First-principles data

formula, symmetry, case, functional, remark, result
Rh3Cu3Al2, R-3m, at 2 GPa, GGA-PBE, -, unit-cell parameter a 4.243 Å; unit cell dimension c 20.71 Å; density 8.537 g/cm³; ⟨d_NN⟩ 2.529 Å; shortest Rh–neighbor distance in the first coordination shell 2.461 Å; maximum first-shell Rh–neighbour separation r_max 3.151 Å
Pb3Cd2Se5, C2/m, "+2% biaxial strain in the (001) plane, other dimensions held", r²SCAN, -, "strain energy E_s 7.924 meV/atom; average in-plane normal stress (+ tensile, − compressive) 2.391 GPa"
Ti2CN, Pmmn, -0.8% uniaxial strain along [010], r²SCAN, -, volume 10 Å³ per atom
MnI2 (manganese diiodide), C2/m, -, LDA, -, volume 31 Å³ per atom
ordered GeS0.5Se0.5, -, "two-dimensional (2D) nanosheet, -1.2% biaxial strain in its plane", PBE0@PBE, -, calculated band gap 1.7 eV
Mg2CdZnSe4, Pm, -1% uniaxial strain along [100], GGA-PBE, without LO-TO splitting, highest-frequency Γ mode without LO–TO splitting 281 cm⁻¹
La3Au3As4, I-43d, -, MS2, doubtful: it includes the strain energy of another functional's geometry, ΔH_f -1.0 eV/atom
MgCdZn2S4, Pm, -, GGA-PBE, -, electron effective mass m* 0.19 m₀